First-principles data

| formula | symmetry | case | theory | ²⁷Al nuclear quadrupole coupling constant (NQCC) [MHz] | spin-up minus spin-down electron count in the atom's Voronoi cell [electrons] |
|---|---|---|---|---|---|
| AlN | - | C atom occupying a N lattice site adjacent to a Ga atom occupying an Al lattice site, charge 0, spin 1/2, about C1 symmetry, nucleus: Al with 3 N at 1.88 to 1.91 Å and 1 C at 1.94 Å, 1.94 Å from the atom with the most spin | PBEsol on HSE06 geometries | 4.46 | 0.011 |
| alpha-Al$_{2}$O$_{3}$ | R$\bar{3}$c, No. 167 | Ga atom occupying an Al lattice site adjacent to a N atom occupying an O lattice site, charge 0, spin 1/2, about C1 symmetry, nucleus: Al with 5 O at 1.84 to 2.02 Å and 1 N at 2.01 Å, 2.01 Å from the atom with the most spin | r2SCAN on HSE06 geometries | -3.56 | 0.011 |